Calculated properties

Q: What does r²SCAN give for ScFeRh<sub>4</sub>Ga<sub>2</sub> [P4/mmm, No. 123]?
A: The elastic stiffness C11 is 328 GPa, the elastic stiffness C12 is 120 GPa, the elastic stiffness C13 is 147 GPa, the elastic stiffness C33 is 297 GPa, the elastic stiffness C44 is 102 GPa and the elastic stiffness C66 is 75.0 GPa.

Q: What does r2SCAN+rVV10 give for EuGeS<sub>3</sub> [P-1, No. 2]?
A: The elastic stiffness C45 is -2.2 GPa, the elastic stiffness C46 is -1.1 GPa and the elastic stiffness C56 is -3.8 GPa.

Q: What does r²SCAN give for Ba<sub>8</sub>In<sub>2</sub>Sn [C2/m, No. 12]?
A: The elastic stiffness C46 is -0.7 GPa.

Task: estimate the r²SCAN result for LaFe2Ga2B [P4/mmm].
Answer: elastic stiffness C11 223 GPa, elastic stiffness C12 46.3 GPa, elastic stiffness C13 56.2 GPa, elastic stiffness C33 186 GPa, elastic stiffness C44 79.8 GPa and elastic stiffness C66 58.4 GPa

Q: What does r²SCAN give for SrNbSbO<sub>6</sub> [P-31c, No. 163]?
A: The elastic stiffness C11 is 227 GPa, the elastic stiffness C12 is 118 GPa, the elastic stiffness C13 is 53.7 GPa, the elastic stiffness C33 is 98.2 GPa, the elastic stiffness C44 is 38.5 GPa and the elastic stiffness C15 is 16.0 GPa.

Task: estimate the r²SCAN result for Mg5CdS6 [C2/m].
Answer: elastic stiffness C46 -2.3 GPa

Task: estimate the r2SCAN+U result for Cu3Ni(OH)6Cl2 [R-3m].
Answer: elastic stiffness C11 110 GPa, elastic stiffness C12 50.3 GPa, elastic stiffness C13 64.9 GPa, elastic stiffness C33 107 GPa, elastic stiffness C44 33.1 GPa and elastic stiffness C14 16.4 GPa

Q: What does r²SCAN give for CaNi<sub>3</sub>In<sub>2</sub> [P6/mmm, No. 191]?
A: The elastic stiffness C11 is 149 GPa, the elastic stiffness C12 is 50.2 GPa, the elastic stiffness C13 is 71.9 GPa, the elastic stiffness C33 is 224 GPa and the elastic stiffness C44 is 57.4 GPa.

Task: estimate the r²SCAN result for Ti3Pd2In3 [Immm].
Answer: elastic stiffness C11 164 GPa, elastic stiffness C12 68.0 GPa, elastic stiffness C13 112 GPa, elastic stiffness C22 164 GPa, elastic stiffness C23 103 GPa and elastic stiffness C33 162 GPa

Q: What does r2SCAN+U give for SrAg2MnV2O8 [C2/c]?
A: The elastic stiffness C11 is 53.8 GPa, the elastic stiffness C12 is 45.8 GPa, the elastic stiffness C13 is 68.1 GPa, the elastic stiffness C22 is 134 GPa, the elastic stiffness C23 is 79.7 GPa and the elastic stiffness C33 is 135 GPa.

Task: estimate the r²SCAN result for Dy<sub>2</sub>Zn(SO<sub>4</sub>)<sub>2</sub>(TeO<sub>3</sub>)<sub>2</sub> [P-1, No. 2].
Answer: elastic stiffness C44 40.1 GPa, elastic stiffness C55 41.1 GPa, elastic stiffness C66 26.7 GPa, elastic stiffness C14 7.6 GPa, elastic stiffness C15 -9.5 GPa and elastic stiffness C16 17.1 GPa

Q: What does r²SCAN give for V<sub>4</sub>Mn<sub>5</sub>Ga [P4/mmm, No. 123]?
A: The elastic stiffness C11 is 168 GPa, the elastic stiffness C12 is 49.2 GPa, the elastic stiffness C13 is 45.0 GPa, the elastic stiffness C33 is 246 GPa, the elastic stiffness C44 is 85.1 GPa and the elastic stiffness C66 is 95.9 GPa.

Task: estimate the r²SCAN result for YTaRh2 [P4/mmm].
Answer: elastic stiffness C11 201 GPa, elastic stiffness C12 131 GPa, elastic stiffness C13 115 GPa, elastic stiffness C33 238 GPa, elastic stiffness C44 38.0 GPa and elastic stiffness C66 49.7 GPa

Task: estimate the r2SCAN+U result for orthorhombic perovskite NaCoF<sub>3</sub>.
Answer: elastic stiffness C44 26.9 GPa, elastic stiffness C55 37.9 GPa and elastic stiffness C66 31.8 GPa

Q: What does r²SCAN give for AgScW<sub>2</sub>O<sub>8</sub> [C2/c, No. 15]?
A: The elastic stiffness C46 is -19.2 GPa.

Task: estimate the r²SCAN result for LaYGe<sub>2</sub> [Amm2, No. 38].
Answer: elastic stiffness C44 44.7 GPa, elastic stiffness C55 32.5 GPa and elastic stiffness C66 78.0 GPa

Q: What does r²SCAN give for Y<sub>2</sub>Rh<sub>2</sub>Zn<sub>3</sub> [C2/m, No. 12]?
A: The elastic stiffness C46 is 0.1 GPa.

Task: estimate the r²SCAN result for gamma-TiAl [P4/mmm].
Answer: elastic stiffness C11 207 GPa, elastic stiffness C12 62.7 GPa, elastic stiffness C13 81.4 GPa, elastic stiffness C33 170 GPa, elastic stiffness C44 123 GPa and elastic stiffness C66 49.2 GPa

Task: estimate the r²SCAN result for TiW<sub>2</sub> [P-3m1, No. 164].
Answer: elastic stiffness C11 340 GPa, elastic stiffness C12 173 GPa, elastic stiffness C13 192 GPa, elastic stiffness C33 355 GPa, elastic stiffness C44 95.3 GPa and elastic stiffness C14 5.5 GPa

Q: What does r2SCAN+rVV10 give for Ag<sub>2</sub>HgGeTe<sub>2</sub>Se<sub>2</sub> [C2, No. 5]?
A: The elastic stiffness C44 is 15.2 GPa, the elastic stiffness C55 is 11.2 GPa, the elastic stiffness C66 is 19.0 GPa, the elastic stiffness C15 is -5.0 GPa, the elastic stiffness C25 is 0.8 GPa and the elastic stiffness C35 is 6.8 GPa.

Q: What does r²SCAN give for La<sub>4</sub>Rh<sub>2</sub>Ag<sub>5</sub> [P2/m, No. 10]?
A: The elastic stiffness C44 is 22.2 GPa, the elastic stiffness C55 is 22.8 GPa, the elastic stiffness C66 is 18.8 GPa, the elastic stiffness C15 is -10.5 GPa, the elastic stiffness C25 is 2.1 GPa and the elastic stiffness C35 is 7.6 GPa.

Task: estimate the r²SCAN result for SrPd<sub>3</sub>Sn<sub>2</sub> [P6/mmm, No. 191].
Answer: elastic stiffness C11 123 GPa, elastic stiffness C12 58.9 GPa, elastic stiffness C13 78.0 GPa, elastic stiffness C33 204 GPa and elastic stiffness C44 43.3 GPa

Q: What does r2SCAN+rVV10 give for Ag3CrSe4 [P-43m]?
A: The elastic stiffness C11 is 38.3 GPa, the elastic stiffness C12 is 14.3 GPa and the elastic stiffness C44 is 1.7 GPa.

Q: What does r2SCAN+rVV10 give for orthorhombic Ba₂MnScTe₅ [No. 36]?
A: The elastic stiffness C11 is 65.5 GPa, the elastic stiffness C12 is 21.5 GPa, the elastic stiffness C13 is 30.1 GPa, the elastic stiffness C22 is 38.1 GPa, the elastic stiffness C23 is 25.0 GPa and the elastic stiffness C33 is 45.4 GPa.